Calculated properties

1. AlN, complex formed by an yttrium atom occupying an aluminum lattice site and an yttrium atom occupying an aluminum lattice site, charge -1, spin 1/2, about Cs symmetry, nucleus: N with 3 Al at 1.82 to 1.86 Å and 1 Y at 2.17 Å, 2.17 Å from the atom with the most spin, mean of 2 alike: HSE ¹⁴N A-tensor eigenvalue of smallest magnitude 12.1 MHz, intermediate-magnitude principal value of the ¹⁴N hyperfine tensor 12.5 MHz, largest-magnitude principal component of the nitrogen-14 hyperfine interaction 15.3 MHz, core-polarization contribution to the ¹⁴N isotropic hyperfine coupling constant -0.46 MHz